Computed values

According to HISS, interstitial O near the interface of amorphous Al2O3 on amorphous InGaZn4O7 (7.0 Å into the amorphous InGaZn4O7 from interface 2, bonded to 1 In + 3 Zn at charge +2, bonded to 1 Ga + 2 In + 1 Zn at charge -2) (remark: one site in one model; the defect moves or rebonds away from this site; the same calculation in HSE06 missed its lab check) has a U_eff (q = +1) of 0.10 eV and a U_eff (q = 0) of 1.06 eV.

At the r2SCAN level, N_O in amorphous In-Ga-Zn-O (In:Ga:Zn = 10:1:1) (at the oxygen site with four indium nearest neighbours at 2.09, 2.15, 2.26 and 2.42 Å prior to defect formation) (remark: a learned potential made the glass; not checked against measurements, and a related check on crystals missed; a single hole may be bound too weakly; one site in one model; includes a lasting rearrangement of the glass) shows an effective correlation energy U_eff of -0.07 eV.

According to HSE06 (relaxed in HSE06), the N-for-O substitution in amorphous Ga-Zn oxide with 1 Ga to every 2 Zn (at the oxygen site with four zinc nearest neighbours at 1.96, 1.97, 1.99 and 2.00 Å prior to defect formation) (remark: a learned potential made the glass; not checked against measurements, and a related check on crystals missed; one site in one model) has an effective correlation energy U_eff of 1.00 eV.

According to DD-PBE0, O interstitial in an amorphous In-Ga mixed oxide (In:Ga = 2:1 by moles of metal) (site with a peroxide local minimum at q = 0, O–cation distances 2.15 Å (In) and 2.15 Å (In) at one end, 1.93 Å (Ga) and 2.30 Å (In) at the other) (remark: a learned potential made the glass; not checked against measurements, and a related check on crystals missed; a single hole may be bound too weakly; one site in one model) has an effective correlation energy U_eff of -1.12 eV.

At the HSE06 level, V_Ga near the interface of pseudomorphic Al₀.₅Ga₀.₅N on GaN(0001) (6.0 Å into Al₀.₅Ga₀.₅N from interface 2, the N-polarity (0001̄) surface of GaN adjoining Al₀.₅Ga₀.₅N, 4 N first neighbours) (remark: one site in one model; a nearby site is lower; a lower state of another sort isn't counted; this method missed its lab check) shows a U_eff (q = -2) of 0.37 eV.

According to TASK, a C dangling bond (backed by three Si, a C adatom on the hollow site) near the interface of SiO2 on the polar faces of 4H-SiC (model 3) (0.4 Å from interface 1 on the amorphous SiO₂ side, Si-face (0001) 4H-SiC/SiO₂ interface) (remark: one site in one model; the same calculation in HSE06 missed its lab check) has a U_eff (q = 0) of 1.92 eV.

At the HSE06 level, N_O in amorphous In-Ga-Zn-O (In:Ga:Zn = 2:1:2) (first shell of the O site before the defect is introduced: Ga at 1.90 Å, Zn at 2.05, 2.05 and 2.05 Å) (remark: a learned potential made the glass; not checked against measurements, and a related check on crystals missed; a single hole may be bound too weakly; one site in one model) shows an effective correlation energy U_eff of -1.04 eV.

According to HISS, oxygen vacancy (V_O) close to the interface between amorphous ZrO₂ and amorphous Al₂O₃ (4.1 Å deep in the a-ZrO₂ layer measured from interface 2, bonded to 3 Zr) (remark: one site in one model; not converged with the cell's size; a lower structure may be missing; the same calculation in HSE06 missed its lab check) has a U_eff (q = +1) of -0.08 eV.

At the HSE06 level, oxygen vacancy (V_O) close to the interface between amorphous HfO₂ and amorphous In₃GaZn₂O₈ (mixed Ga/In/Zn coordination (1/2/1), 1.7 Å inside a-In₃GaZn₂O₈ from interface 1) (remark: one site in one model; a nearby site is lower; a lower state of another sort isn't counted; a lower structure may be missing; this method missed its lab check) shows a U_eff (q = +1) of -0.82 eV.

According to HISS, a Si vacancy near the interface of SiO2 on Si(110) (4.7 Å into the Si from interface 1, at a site bonded to 4 Si) (remark: one site in one model; the same calculation in HSE06 missed its lab check) has a U_eff (q = -1) of 0.46 eV.

At the HSE06 level, interstitial molecular O₂ in amorphous indium gallium oxide (In:Ga = 1:2) (site bordering a void, molecular O₂ with S = 1 for q = 0, O–Ga bond length 2.26 Å, other O without metal bonds) (remark: a learned potential made the glass; not checked against measurements, and a related check on crystals missed; one site in one model) shows an effective correlation energy U_eff of 0.83 eV.

According to HSE06, interstitial O near the interface of amorphous SiO2 on amorphous InGaZnO4 (0.4 Å into the amorphous InGaZnO4 from interface 2, bonded to 1 O + 1 Si at charge +1, bonded to 1 Si + 1 Zn at charge -2) (remark: one site in one model; the defect moves or rebonds away from this site; not converged with the cell's size; this method missed its lab check) has a U_eff (q = -1) of -0.68 eV.